Computed values

Formula	Case	Method	Remark	Indium-115 quadrupolar coupling C_Q [MHz]
non-crystalline In-Zn oxide of metal composition In:Zn = 5:1	In atom (bonded to 4 O; to 5 O without the defect; 3.58 Å from the defect) at interstitial H (charge -1; as H on metal; nearest metals In at 1.9 Å, In at 2.0 Å, Zn at 2.7 Å, In at 2.9 Å and In at 3.5 Å)	HSE06 on r2SCAN geometries	such values missed their lab check, which had only other elements; a learned potential made the glass; usually not the lowest form at this charge; includes a lasting rearrangement of the glass	184